{"formula": "Pu3NaK2O12", "sg": "R-3m", "xc": "r²SCAN", "magnitude of the Pu spin magnetic moment with spin-orbit coupling [Bohr magnetons]": 0.95, "net spin magnetic moment including spin–orbit interaction [μB per formula unit]": 0.97}
{"formula": "Nb2PaSrO8", "sg": "I-4", "xc": "r²SCAN", "magnitude of the Pa spin magnetic moment with spin-orbit coupling [Bohr magnetons]": 0.72}